Computed values

LaYCN2O2 in P3m1, at 20 GPa by rSCAN -> computed E_g^dir 4.514 eV
NaLaHfO₄ in P4/nmm, at the lattice parameters of NaLaTiO₄ by evGW0@r²SCAN -> computed E_g^dir 5.688 eV
Mg₂GaBiO₆ in R3, -4.5% isotropic strain within the (10-10) plane by HSE06 hybrid DFT -> computed E_g^dir 3.174 eV, strain energy E_s 45.17 meV per atom, average in-plane stress (σ_xx + σ_yy)/2 (tensile > 0) -15.01 GPa
MgMoN₂ in P6₃/mmc, -3% isotropic strain within the (10-10) plane by r2SCAN meta-GGA -> computed E_g^dir 1.508 eV
In₅PAs₃Sb in Imm2 by r2SCAN meta-GGA (remark: doubtful: the gap is so narrow that the bands may be crossed or inverted) -> computed E_g^dir 0.051 eV
Sn₂Ge₂S₂TeSe in Pm by r²SCAN+rVV10 -> computed E_g^dir 1.228 eV
MgSiO₃ in C2/m by DD-RSH-CAM -> computed E_g^dir 9.207 eV [measured: MgSiO3 (enstatite, Pbca): band gap 8.8 eV (300 K, normal-incidence specular reflectance)]
BaSr₃Mg₂As₄ in Cm, at the lattice parameters of BaSr₃Mg₂P₄ by sX-LDA -> computed E_g^dir 1.453 eV